Compound	Case	Theory	Remark	Quadrupole coupling C_Q of ¹⁷O [MHz]
InGaZnO4 in the amorphous phase	O atom (bonded to 2 In and 1 Ga at 1.85 to 2.24 Å), defect-free, quenched sample 2	HSE06 on r²SCAN geometries	such values missed their lab check; a learned potential made the glass	5.52